compound	case	method	remark	result
amorphous HfO2 with 6.7 OH per nm²	reaction C6H9* + H* → BuCCH at a full inhibitor layer of 1-hexyne (bound by BuCCH + OH* → C6H9* + H2O; 5.0 per nm²), 1.19 nm² cell	transition-state theory on r2SCAN+rVV10	this method missed its lab check on layers' densities and losses; one patch of a glass that a learned potential made; the loss may only thin the layer; the reference surface relaxed to a lower form	log10 of the site-normalised net rate (s⁻¹) at 150 °C, parallel reactions not considered 6.2; log10 of the site-normalised net rate (s⁻¹) at 250 °C, parallel reactions not considered 7.6; log10 of the site-normalised net rate (s⁻¹) at 350 °C, parallel reactions not considered 8.6; log10 of the site-normalised net rate (s⁻¹) at 450 °C, parallel reactions not considered 9.3
bare W(110)	reaction [C3H7O]* + HfCp(NMe2)3 → NMe2* + [C3H7O]Hf(C5H5)(NMe2)2 (HfCp(NMe2)3 = (cyclopentadienyl)tris(dimethylamido)hafnium) at a full inhibitor layer of isopropanol (bound by iPrOH → C3H7O* + ½ H2; 4.0 per nm²), less one molecule per cell,, 1.48 nm² cell, gas at 10 Pa	transition-state theory on r2SCAN+rVV10	not checked against measurements; from a constrained structure, not a true saddle; the top may be a constrained point on the way into the layer; with estimated vibrations	log10 of the site-normalised net rate (s⁻¹) at 150 °C, parallel reactions not considered -8.9; log10 of the site-normalised net rate (s⁻¹) at 250 °C, parallel reactions not considered -8.5; log10 of the site-normalised net rate (s⁻¹) at 350 °C, parallel reactions not considered -8.3
amorphous SiO2 with 4.1 OH per nm²	reaction OH* + PhCOOH → C7H5O2* + H2O (PhCOOH = benzoic acid), 1.45 nm² cell, gas at 10 Pa	transition-state theory on ωB97M-V//r2SCAN+rVV10	r2SCAN+rVV10 missed its lab check on sticking probabilities; an unconfirmed saddle; one patch of a glass that a learned potential made; the slab has a lower form; with estimated vibrations	log10 of the site-normalised net rate (s⁻¹) at 150 °C, parallel reactions not considered -0.2; log10 of the site-normalised net rate (s⁻¹) at 250 °C, parallel reactions not considered 0.5; log10 of the site-normalised net rate (s⁻¹) at 350 °C, parallel reactions not considered 0.3; log10 of the site-normalised net rate (s⁻¹) at 450 °C, parallel reactions not considered 0.2
bare Cu(111)	reaction AlCl3 → AlCl2* + Cl*, 0.88 nm² cell, gas at 10 Pa	transition-state theory on rev-vdW-DF2//r2SCAN+rVV10	this method missed its lab check on sticking probabilities; the product can fall back, so it assumes a further step that takes 1 s	log10 of the site-normalised net rate (s⁻¹) at 150 °C, parallel reactions not considered -1.2; log10 of the site-normalised net rate (s⁻¹) at 250 °C, parallel reactions not considered -1.8; log10 of the site-normalised net rate (s⁻¹) at 350 °C, parallel reactions not considered -3.3; log10 of the site-normalised net rate (s⁻¹) at 450 °C, parallel reactions not considered -4.4
amorphous Ta2O5 surface with an OH density of 4.7 nm⁻²	reaction [C2H5O]* + Hf(NMe2)4 → NMe2* + [C2H5O]Hf(NMe2)3 (Hf(NMe2)4 = tetrakis(dimethylamido)hafnium) at a full inhibitor layer of ethanol (bound by EtOH + OH* → C2H5O* + H2O; 4.7 per nm²), surface cell area 1.27 nm², p = 10 Pa	transition-state theory on r2SCAN+rVV10	not checked against measurements; from a constrained structure, not a true saddle; in the adsorbed product the ligand only bridges to the surface; one patch of a glass that a learned potential made; the products lie above the transition state; the slab has a lower form; with estimated vibrations	log10 of the site-normalised net rate (s⁻¹) at 150 °C, parallel reactions not considered -4.5; log10 of the site-normalised net rate (s⁻¹) at 250 °C, parallel reactions not considered -4.9; log10 of the site-normalised net rate (s⁻¹) at 350 °C, parallel reactions not considered -5.2
amorphous MoO3 with 4.1 OH per nm² (a model of molybdenum's native oxide), carrying the product of O-H* + MoO2Cl2 → O-MoO2Cl* + HCl	reaction MoO2Cl* + H2 → MoHOCl(OH)*, surface cell area 1.46 nm², p = 10 Pa	transition-state theory on optB88-vdW//r2SCAN+rVV10	not checked against measurements; one patch of a glass that a learned potential made; the precursor's own reaction is doubtful; the product can fall back, so it assumes a further step that takes 1 s	log10 of the site-normalised net rate (s⁻¹) at 150 °C, parallel reactions not considered -15.9; log10 of the site-normalised net rate (s⁻¹) at 250 °C, parallel reactions not considered -14.3; log10 of the site-normalised net rate (s⁻¹) at 350 °C, parallel reactions not considered -13.7; log10 of the site-normalised net rate (s⁻¹) at 450 °C, parallel reactions not considered -13.2
bare TiN(100) surface	reaction MoCl5 → MoCl4* + Cl* at a full inhibitor layer of hexanethiol (bound by HexSH → C6H13S* + ½ H2; 5.6 per nm²), less one molecule per cell,, surface cell area 1.78 nm², p = 10 Pa	transition-state theory on optB88-vdW//r2SCAN+rVV10	not checked against measurements; from a constrained structure, not a true saddle; other bonds change too; the adsorbed precursor is ionized, so this holds only at about one per cell; the inhibitors move aside, over an unknown barrier; the top may be a constrained point on the way into the layer; with estimated vibrations	log10 of the site-normalised net rate (s⁻¹) at 250 °C, parallel reactions not considered 3.5; log10 of the site-normalised net rate (s⁻¹) at 400 °C, parallel reactions not considered 2.3; log10 of the site-normalised net rate (s⁻¹) at 550 °C, parallel reactions not considered 1.5
dimerized Si(100)-(2×1) surface saturated with one H atom per dimer atom	reaction Si-H* + SiMe3(NMe2) → Si-SiMe3* + HNMe2 (SiMe3(NMe2) = (dimethylamino)trimethylsilane), surface cell area 1.18 nm², p = 10 Pa	transition-state theory on r2SCAN+rVV10	this method missed its lab check on sticking probabilities	log10 of the site-normalised net rate (s⁻¹) at 150 °C, parallel reactions not considered -13.6; log10 of the site-normalised net rate (s⁻¹) at 250 °C, parallel reactions not considered -11.4; log10 of the site-normalised net rate (s⁻¹) at 350 °C, parallel reactions not considered -9.8; log10 of the site-normalised net rate (s⁻¹) at 450 °C, parallel reactions not considered -8.7
amorphous InGaZnO4 surface with an OH density of 6.9 nm⁻²	reaction [C6H5N]H* + Hf(NMe2)4 → [C6H5N]Hf(NMe2)3* + HNMe2 (Hf(NMe2)4 = tetrakis(dimethylamido)hafnium) at a full inhibitor layer of aniline (bound by aniline + OH* → C6H6N* + H2O; 4.3 per nm²), surface cell area 1.16 nm², p = 10 Pa	transition-state theory on r2SCAN+rVV10	not checked against measurements; a higher saddle may lie on the way; from a constrained structure, not a true saddle; one patch of a glass that a learned potential made; the slab has a lower form; with estimated vibrations	log10 of the site-normalised net rate (s⁻¹) at 150 °C, parallel reactions not considered -33.2; log10 of the site-normalised net rate (s⁻¹) at 250 °C, parallel reactions not considered -27.9; log10 of the site-normalised net rate (s⁻¹) at 350 °C, parallel reactions not considered -24.3
clean Ru(0001)	reaction Hf(NMe2)4 → C8H23HfN4* + H* (by C-H scission; Hf(NMe2)4 = tetrakis(dimethylamido)hafnium) at a full inhibitor layer of benzotriazole (bound by benzotriazole → C6H5N3*; 1.9 per nm²), surface cell area 1.57 nm², p = 10 Pa	transition-state theory on r2SCAN+rVV10	not checked against measurements; assumes that the H is carried off; with estimated vibrations	log10 of the site-normalised net rate (s⁻¹) at 150 °C, parallel reactions not considered 1.7; log10 of the site-normalised net rate (s⁻¹) at 250 °C, parallel reactions not considered 0.1; log10 of the site-normalised net rate (s⁻¹) at 350 °C, parallel reactions not considered -1.0
amorphous TiO2 with 4.1 OH per nm²	reaction TiCl4 → TiCl3* + Cl*, 1.46 nm² cell, gas at 10 Pa	transition-state theory on ωB97M-V//r2SCAN+rVV10	r2SCAN+rVV10 missed its lab check on sticking probabilities; one patch of a glass that a learned potential made; the adsorbed molecule has a nearly broken bond; the product can fall back, so it assumes a further step that takes 1 s; with estimated vibrations	log10 of the site-normalised net rate (s⁻¹) at 150 °C, parallel reactions not considered -3.2; log10 of the site-normalised net rate (s⁻¹) at 250 °C, parallel reactions not considered -2.7; log10 of the site-normalised net rate (s⁻¹) at 350 °C, parallel reactions not considered -3.8; log10 of the site-normalised net rate (s⁻¹) at 450 °C, parallel reactions not considered -5.1
clean Mo(110)	reaction [C4H9S]* + MoO2(acac)2 → acac* + [C4H9S]MoO2(acac) (MoO2(acac)2 = bis(acetylacetonato)dioxomolybdenum) at a full inhibitor layer of butanethiol (bound by BuSH → C4H9S* + ½ H2; 5.9 per nm²), less one molecule per cell,, surface cell area 1.54 nm², p = 10 Pa	transition-state theory on rev-vdW-DF2//r2SCAN+rVV10	not checked against measurements; from a constrained structure, not a true saddle; the separated products may be too high; with estimated vibrations	log10 of the site-normalised net rate (s⁻¹) at 150 °C, parallel reactions not considered -29.2; log10 of the site-normalised net rate (s⁻¹) at 250 °C, parallel reactions not considered -24.6; log10 of the site-normalised net rate (s⁻¹) at 350 °C, parallel reactions not considered -21.5
clean Pt(111)	reaction [C2H4O]H* + MoO2Cl2 → [C2H4O]MoO2Cl* + HCl at a full inhibitor layer of ethanol (bound by EtOH → C2H5O* + ½ H2; 4.2 per nm²), surface cell area 1.67 nm², p = 10 Pa	transition-state theory on r2SCAN+rVV10	not checked against measurements; an unconfirmed saddle; the reference layer relaxed to a lower form; the separated products may be too high; with estimated vibrations	log10 of the site-normalised net rate (s⁻¹) at 250 °C, parallel reactions not considered 1.5; log10 of the site-normalised net rate (s⁻¹) at 400 °C, parallel reactions not considered 1.2; log10 of the site-normalised net rate (s⁻¹) at 550 °C, parallel reactions not considered 1.0
amorphous Si3N4 with 4.3 NH2 and 4.3 NH per nm²	reaction Mo(CO)6 → Mo(CO)5* + CO at a full inhibitor layer of acetylacetone (enol) (bound by Hacac + NH2* → C5H7O2* + NH3; 3.4 per nm²), less one molecule per cell,, 1.16 nm² cell, gas at 10 Pa	transition-state theory on rev-vdW-DF2//r2SCAN+rVV10	not checked against measurements; from a constrained structure, not a true saddle; its edge-sharing tetrahedra may be unusually reactive; one patch of a glass that a learned potential made; the slab has a lower form; with estimated vibrations	log10 of the site-normalised net rate (s⁻¹) at 150 °C, parallel reactions not considered -19.5; log10 of the site-normalised net rate (s⁻¹) at 250 °C, parallel reactions not considered -15.8; log10 of the site-normalised net rate (s⁻¹) at 350 °C, parallel reactions not considered -13.3
Cu2O(100) with 5.6 bridging OH/nm² (model of native copper oxide)	reaction O-H* + Ru(tmm)(CO)3 → O-Ru(CO)3(tmm·H)* (Ru(tmm)(CO)3 = tricarbonyl(trimethylenemethane)ruthenium) at a full inhibitor layer of (dimethylamino)trimethylsilane (bound by SiMe3(NMe2) + H* → SiC3H9* + C2H7N; 2.8 per nm²), less one molecule per cell,, surface cell area 1.43 nm², p = 10 Pa	transition-state theory on rev-vdW-DF2//r2SCAN+rVV10	not checked against measurements; the product can fall back, so it assumes a further step that takes 1 s; with estimated vibrations	log10 of the site-normalised net rate (s⁻¹) at 150 °C, parallel reactions not considered -17.9; log10 of the site-normalised net rate (s⁻¹) at 250 °C, parallel reactions not considered -17.1; log10 of the site-normalised net rate (s⁻¹) at 350 °C, parallel reactions not considered -16.6
amorphous WO3 with 4.1 OH/nm² (model of the native oxide on W)	reaction BuSH → SBu* + H* (by S-H scission; BuSH = butanethiol), surface cell area 1.46 nm², p = 10 Pa	transition-state theory on rev-vdW-DF2//r2SCAN+rVV10	this method missed its lab check on sticking probabilities; one patch of a glass that a learned potential made; the product can fall back, so it assumes a further step that takes 1 s; with estimated vibrations	log10 of the site-normalised net rate (s⁻¹) at 150 °C, parallel reactions not considered -10.7; log10 of the site-normalised net rate (s⁻¹) at 250 °C, parallel reactions not considered -11.2; log10 of the site-normalised net rate (s⁻¹) at 350 °C, parallel reactions not considered -11.5; log10 of the site-normalised net rate (s⁻¹) at 450 °C, parallel reactions not considered -11.8
clean (001) surface of C54-TiSi2	reaction [C5H4N]* + Ru(tmm)(CO)3 → [C5H4N]Ru(tmm)(CO)2* + CO (Ru(tmm)(CO)3 = tricarbonyl(trimethylenemethane)ruthenium) at a full inhibitor layer of pyridine (bound by pyridine → C5H4N* + H*; 3.8 per nm²), less one molecule per cell,, surface cell area 1.57 nm², p = 10 Pa	transition-state theory on rev-vdW-DF2//r2SCAN+rVV10	not checked against measurements; a structure isn't fully relaxed; an upper limit; from a constrained structure, not a true saddle; the final products' energy is unknown; the slab has a lower form; the true top may be higher; with estimated vibrations	log10 of the site-normalised net rate (s⁻¹) at 150 °C, parallel reactions not considered -25.8; log10 of the site-normalised net rate (s⁻¹) at 250 °C, parallel reactions not considered -21.3; log10 of the site-normalised net rate (s⁻¹) at 350 °C, parallel reactions not considered -18.2
bare Co(0001)	reaction C4H9S* → C4H8 + SH* at a full inhibitor layer of butanethiol (bound by BuSH → C4H9S* + ½ H2; 6.1 per nm²), 1.47 nm² cell	transition-state theory on optB88-vdW//r2SCAN+rVV10	r2SCAN+rVV10 missed its lab check on layers' densities and losses; a higher saddle may lie on the way; with estimated vibrations	log10 of the site-normalised net rate (s⁻¹) at 150 °C, parallel reactions not considered -10.7; log10 of the site-normalised net rate (s⁻¹) at 250 °C, parallel reactions not considered -6.1; log10 of the site-normalised net rate (s⁻¹) at 350 °C, parallel reactions not considered -3.0; log10 of the site-normalised net rate (s⁻¹) at 450 °C, parallel reactions not considered -0.8